ferroelectric NbLiO3 (R3c, no. 161), vanadium replacing Nb / DD-RSH-CAM (remark: this charge state isn't settled) / distance from the V atom to its nearest neighbour, O (charge -4): 1.96 Å / displacement of the V atom from the lattice site (charge -4): 0.08 Å